Within r2SCAN, an O vacancy holding one H (charge 0; as H on metal; the missing O was bonded to 1 In, 1 Ga and 2 Zn; nearest metals Ga at 1.6 Å, Zn at 1.9 Å, In at 2.6 Å, Zn at 2.6 Å and Zn at 3.6 Å) in amorphous In-Ga-Zn-O (In:Ga:Zn = 1:3:2) (remark: not checked against measurements; a learned potential made the glass; it may ionize in a larger cell; this form is never the stable one in HSE06) is found to have a standard deviation of the full EPR spectrum due to In, Ga and H hyperfine splittings of 196.7 mT, a square root of the second central moment of the full EPR spectrum due to In, Ga and H hyperfine interactions without the nucleus contributing most of 7.0 mT and a spin PR (fraction of the ~170-atom supercell) of 0.044.

An O vacancy holding two H (charge +1; as two H on metals; the missing O was bonded to 2 In and 1 Ga; nearest metals Ga at 1.7 Å, In at 2.0 Å, In at 2.4 Å, Ga at 3.3 Å and Zn at 3.9 Å) in low-density non-crystalline InGaZnO4 (mass density 4.75 g/cm³) was studied in HSE06 on r2SCAN geometries (remark: not checked against measurements; a learned potential made the glass; the structure isn't a minimum in HSE06; this form is never the stable one in HSE06), where its standard deviation of the full EPR spectrum due to In, Ga and H hyperfine splittings equals 29.1 mT, its square root of the second central moment of the full EPR spectrum due to In, Ga and H hyperfine interactions without the nucleus contributing most equals 21.8 mT and its spin PR (fraction of the ~170-atom supercell) equals 0.021.

Within r2SCAN, interstitial H (charge 0; as H on metal; nearest metals Ga at 1.8 Å, Ga at 2.3 Å, Ga at 2.7 Å, Ga at 3.0 Å and Ga at 3.0 Å) in glassy Ga2O3 (remark: not checked against measurements; a learned potential made the glass; this form is never the stable one in HSE06) is found to have a standard deviation of the full EPR spectrum due to In, Ga and H hyperfine splittings of 16.8 mT, a square root of the second central moment of the full EPR spectrum due to In, Ga and H hyperfine interactions without the nucleus contributing most of 4.6 mT and a spin PR (fraction of the ~180-atom supercell) of 0.018.

Within r2SCAN, an O vacancy (charge +1; the missing O was bonded to 3 Ga; nearest metals Ga at 1.9 Å, Ga at 2.1 Å, Ga at 2.3 Å, Ga at 3.3 Å and In at 3.4 Å) in amorphous In-Ga-O with In:Ga = 1:1 (remark: not checked against measurements; a learned potential made the glass; the structure isn't a minimum in HSE06; it may ionize in a larger cell; this form is never the stable one in HSE06) is found to have a standard deviation of the full EPR spectrum due to In, Ga and H hyperfine splittings of 71.0 mT, a square root of the second central moment of the full EPR spectrum due to In, Ga and H hyperfine interactions without the nucleus contributing most of 26.3 mT and a spin PR (fraction of the ~180-atom supercell) of 0.046.

An O vacancy holding one H (charge 0; with one electron trapped on metals) in amorphous Ga-Zn oxide (Ga:Zn = 1:2) was studied in HSE06 on r2SCAN geometries (remark: not checked against measurements; a learned potential made the glass; such forms are almost never the stable ones; some sites may ionize in a larger cell), where its rms width of the whole ESR spectrum from In, Ga and H hyperfine splittings (mean of 10 sites) equals 70.1 mT, its SD of the complete ESR hyperfine pattern from In, Ga and H (minimum of 10 sites) equals 1.6 mT, its second-moment width √M2 of the whole EPR spectrum from In, Ga and H hyperfine couplings (highest of 10 sites) equals 128.4 mT and its 1σ dispersion across 10 sites of the root-mean-square width of the complete electron paramagnetic resonance spectrum from In, Ga and H hyperfine couplings equals 43.6 mT.

Within r2SCAN, an O vacancy (charge +1; the missing O was bonded to 1 Ga and 3 Zn; nearest metals Ga at 1.8 Å, Zn at 2.1 Å, Zn at 2.7 Å, Ga at 2.8 Å and Zn at 3.1 Å) in amorphous Ga-Zn-O with Ga:Zn = 1:1 (remark: not checked against measurements; a learned potential made the glass; this form is never the stable one in HSE06) is found to have a standard deviation of the full EPR spectrum due to In, Ga and H hyperfine splittings of 116.8 mT, a square root of the second central moment of the full EPR spectrum due to In, Ga and H hyperfine interactions without the nucleus contributing most of 4.5 mT and a spin PR (fraction of the ~160-atom supercell) of 0.029.

An O vacancy (charge +1; the missing O was bonded to 1 In, 2 Ga and 1 Zn; nearest metals In at 2.0 Å, Ga at 2.0 Å, Zn at 2.5 Å, Ga at 2.5 Å and Ga at 3.5 Å) in amorphous In-Ga-Zn-O (In:Ga:Zn = 3:2:1) was studied in HSE06 on r2SCAN geometries (remark: not checked against measurements; a learned potential made the glass; this form is never the stable one in HSE06), where its standard deviation of the full EPR spectrum due to In, Ga and H hyperfine splittings equals 184.3 mT, its square root of the second central moment of the full EPR spectrum due to In, Ga and H hyperfine interactions without the nucleus contributing most equals 26.0 mT and its spin PR (fraction of the ~170-atom supercell) equals 0.044.

Within LAK on r2SCAN geometries, an O vacancy holding one H (charge 0; as H on metal; the missing O was bonded to 2 Ga; nearest metals Ga at 1.8 Å, Ga at 2.5 Å, Zn at 2.7 Å, Ga at 2.8 Å and Zn at 3.0 Å) in amorphous In-Ga-Zn oxide (In:Ga:Zn = 1:4:1) (remark: not checked against measurements; a learned potential made the glass; this form is never the stable one in HSE06) is found to have a standard deviation of the full EPR spectrum due to In, Ga and H hyperfine splittings of 115.9 mT, a square root of the second central moment of the full EPR spectrum due to In, Ga and H hyperfine interactions without the nucleus contributing most of 22.1 mT and a spin PR (fraction of the ~170-atom supercell) of 0.036.

An O vacancy holding one H (charge 0; as H on metal; the missing O was bonded to 2 In and 1 Ga; nearest metals Ga at 1.9 Å, In at 2.2 Å, In at 2.3 Å, In at 3.4 Å and In at 3.5 Å) in amorphous In-Ga-O with In:Ga = 2:1 was studied in LAK on r2SCAN geometries (remark: not checked against measurements; a learned potential made the glass; this form is never the stable one in HSE06), where its standard deviation of the full EPR spectrum due to In, Ga and H hyperfine splittings equals 581.0 mT, its square root of the second central moment of the full EPR spectrum due to In, Ga and H hyperfine interactions without the nucleus contributing most equals 11.1 mT and its spin PR (fraction of the ~180-atom supercell) equals 0.026.